Computed values

Formula  Symmetry  Method  Vertex-corrected QSGW band gap [eV]  Smallest direct gap in vertex-corrected quasiparticle self-consistent GW [eV]
CdIn<sub>2</sub>GeN<sub>4</sub>  No. 121  QSGW with the vertex  1.59  1.59